First-principles data

rev-vdW-DF2 gives alpha-SnSe a net moment of 0.00 μB/atom. r²SCAN predicts that Tc<sub>2</sub>Ti<sub>3</sub>H<sub>2</sub> (I4/mmm) has an energy of formation of -0.52 eV/atom. r²SCAN+rVV10 predicts that ZrNI (R-3m) has a volume of 21.1 Å³/atom. PBEsol, from the optical spectrum predicts that PbInNa<sub>2</sub> (Pmmm) (wavelength: 633, thickness: 10) has a plasma energy of the free electrons of 7.31 eV. r²SCAN predicts that ZnGa2Te4 (P-42m) has a volume of 30.6 Å³/atom. r²SCAN's bands fitted to HSE06's (with spin-orbit coupling) gives alpha-Si3N4 (P31c) (temperature: 300, bands: hse06, carriers: electrons, doping: 19) a band gap of the bands used, in HSE06 with spin-orbit coupling of 6.14 eV. r²SCAN gives GaPd (P2<sub>1</sub>3) a mean absorption of a small sphere in water from 700 to 1350 nm of 6.1 μm² per μm³ and a mean absorption of a small sphere in water from 400 to 700 nm of 14.5 μm² per μm³. r²SCAN gives NbPdSi (Pnma) a width of the hyperbolic range of photon energy of 0.00 eV, a chroma C* of 3, a lightness L* of 78, a redness a* of -2, a yellowness b* of 2 and a least plasma energy over polarisations of 2.69 eV. r²SCAN+D4 gives ordered Ga<sub>0.5</sub>Al<sub>0.5</sub>Br<sub>2</sub> (Pnna) a volume of 31.5 Å³/atom. a learned potential, which relaxed it where DFT didn't gives AgSb<sub>6</sub>PTe<sub>2</sub> (P3m1) a volume, as a learned potential alone relaxes it of 28.76 Å³ per atom, a formation energy, as a learned potential alone relaxes it of 0.017 eV per atom and an energy above rivals, as a learned potential alone relaxes it of 62 meV per atom. r²SCAN, of the electrons alone predicts that half-Heusler BiRhZr has a refractive index of 4.159 and a birefringence of 0.000. r²SCAN predicts that Tl4V2O7 (R-3m) has an energy of formation of -1.81 eV/atom. phonons alone in r²SCAN, at 300 K gives OsTc<sub>2</sub>Ta<sub>2</sub>Zr (Cmmm) a mean free path of electrons at 300 K in r2SCAN of 42.6 nm. r²SCAN predicts that PdZrSi (Pnma) has an energy of formation of -1.04 eV/atom. r²SCAN gives Be<sub>5</sub>Zr (P6/mmm) a phonon-limited resistivity at 300 K along the best direction in r2SCAN of 30.42 μΩ cm, a ratio of the highest to the lowest resistivity by direction in r2SCAN of 1.04, a phonon-limited resistivity at 77 K by Ziman's formula of 3.32 μΩ cm, a rise of the phonon-limited resistivity with temperature at 300 K in r2SCAN of 0.44 % per K, a Drude lifetime of the electrons at 300 K in r2SCAN of 12.2 fs and a plasma energy in r2SCAN of 3.59 eV. PBEsol, quasi-harmonic to first order predicts that Fe<sub>3</sub>GdB<sub>2</sub> (P6/mmm) has a mean linear thermal expansion at 300 K by PBEsol of 7.1 10⁻⁶/K, a mean linear thermal expansion from 300 to 1000 K by PBEsol of 8.4 10⁻⁶/K, a mean Grüneisen parameter at 300 K by PBEsol of 1.24 and a thermal pressure coefficient at 300 K by PBEsol of 4.00 MPa/K. r²SCAN+rVV10 predicts that Zn2GeSe4 (I-4) has a density of 5.26 g/cm³, an energy above competing phases of 7 meV/atom and a cohesive energy of 3.20 eV/atom. r²SCAN predicts that RhCs<sub>2</sub>H<sub>5</sub> (P4/mmm) has a theoretical band gap of 0.93 eV. r²SCAN+rVV10 gives PdLi<sub>2</sub>H<sub>4</sub> (I4<sub>1</sub>/acd) a density of 3.26 g/cm³ and a cohesive energy of 2.78 eV/atom. r²SCAN gives LuMgCo2B8 (Amm2) an energy of formation of -0.42 eV/atom. r²SCAN+rVV10 gives NbKB<sub>2</sub>O<sub>6</sub> (Cc) (remark: without LO-TO splitting) a top optical phonon of 1425 cm-1. r²SCAN gives SrMg2Pd2 (I4/mmm) a width of the hyperbolic range of photon energy of 0.00 eV, a chroma C* of 10, a lightness L* of 84, a redness a* of 2, a yellowness b* of 10 and a least plasma energy over polarisations of 5.09 eV. r²SCAN+rVV10 gives Se<sub>2</sub>Br<sub>2</sub> (Aea2) a density of 4.12 g/cm³, an energy above competing phases of 31 meV/atom and a cohesive energy of 2.16 eV/atom. an independent-particle absorption spectrum (r²SCAN, shifted to HSE06's gap) gives ThOTe (P4/nmm) an electronic permittivity by independent particles of 9.55, a long-wave birefringence by independent particles of 0.185, a long-wave refractive index by independent particles of 3.09 and a theoretical height of the onset of absorption above the band gap of 0.68 eV.